Calculated properties

TaNbN2 (Imm2), -3% biaxial strain in the (001) plane
functional: vdW-DF2
elastic strain energy: 49.63 meV atom⁻¹
mean biaxial stress (tension positive): -24.08 GPa